Computed values

According to LDA, magnesium-doped wurtzite BeO (41.7% of cation sites) (fully relaxed, single Be28Mg20O48 SQS, single domain) (remark: not checked against measurements) has a d33,f piezo coefficient of a clamped thin film (c-axis direction) of 9.37 pm/V.
According to rev-vdW-DF2 with spin-orbit coupling, a 5-layer stack of BN in Ab Bc Cb Ac Cb stacking (registry given bottom first, anions in caps) (remark: not checked against measurements) has a conduction band edge at M with respect to the vacuum level above the slab of -1.799 eV, a projected weight of the lowest-energy conduction band state on layer 1 from the bottom of 8 %, a projected weight of the lowest-energy conduction band state on layer 2 from the bottom of 38 %, a projected weight of the lowest-energy conduction band state on layer 3 from the bottom of 39 %, a projected weight of the lowest-energy conduction band state on layer 4 from the bottom of 12 % and a projected weight of the lowest-energy conduction band state on layer 5 from the bottom of 2 %.
At the HSE06 (partly with r2SCAN force constants) + T-matrix and Boltzmann transport level, boron incorporated on the zinc sublattice in zinc oxide (1×10²⁰ cm⁻³ of defects in the +1 charge state, neglecting phonon-carrier scattering) (remark: the same calculation in r2SCAN missed its lab check on dopants that give free carriers; the defect's scattering is probably a little low; the longest shear waves are probably too slow) shows a ⟨τph-def⁻¹⟩ at 0.5 THz of 0.041 ns⁻¹ and a ⟨τph-def⁻¹⟩ at 1 THz of 0.49 ns⁻¹.
According to r2SCAN+rVV10, SiH3Cl adsorbate on TiN(111) capped with a saturated NH layer in place of the next N layer (associative (non-dissociative) adsorption at 1.08 nm⁻²) (remark: an idealized termination) has a net QTAIM charge of the adsorbate of -0.01 e and a ΔΦ of 0.03 eV.
According to harmonic transition-state theory on r2SCAN+rVV10//rev-vdW-DF2, the reaction CO* → C* + O* on Si-terminated PtSi(011) (axes b < a < c) (remark: the same calculation in rev-vdW-DF2 missed its lab check on barriers; the surface itself rearranges; a much lower path may exist) has a decadic logarithm of the forward rate coefficient in s⁻¹ at 200 °C of -13.4, a decadic logarithm of the forward rate coefficient in s⁻¹ at 300 °C of -9.0, a decadic logarithm of the forward rate coefficient in s⁻¹ at 400 °C of -6.0, a log10 of the reverse rate constant in s⁻¹ at 300 °C, per site at unit coverages of -1.6 and a log10 of the fraction of gas-phase collisions with the surface that lead to reaction at 300 °C of -18.0.
According to HSE06 ΔSCF on r2SCAN+rVV10 geometries, a C atom (bonded to H, O and 2 C) of intact adsorbed AlMe2(OiPr) on amorphous HfO2 with 6.7 OH per nm² (coverage 0.84 per nm²) (remark: not checked against measurements; one small patch, and a learned potential made the glass) has a C 1s core-level shift with respect to C bound to H, O and 2 C in gas-phase dimethylaluminum isopropoxide of -1.08 eV.
At the HSE06 on r2SCAN+rVV10 geometries level, tetragonal P42/nmc HfO2 with La and W substituting 6.25% and 3.12% of the cations, respectively (σ = 0, single SQS configuration, Hf29La2WO64) (remark: the same calculation in r2SCAN+rVV10 missed its lab check; the tetragonal cell is distorted, and is tetragonal only on average) shows an energy referenced to the polar Pca21 structure of 32.5 meV per formula unit.
According to PBEsol ΔSCF on r2SCAN+rVV10 geometries, an N atom (bonded to 2 C and Zr, and to Ru of the surface; one of 2 alike) of intact adsorbed Zr(NMe2)4 on Ru(0001), with a quarter layer of O in hcp hollows (2×2) (coverage 0.99 per nm²) (remark: not checked against measurements) has a N 1s core-electron binding energy shift ΔCEBE relative to N with 2 C and Zr as bonded neighbours in Zr(NMe2)4 vapour, after adding the work function of the surface without the adsorbate of 0.04 eV.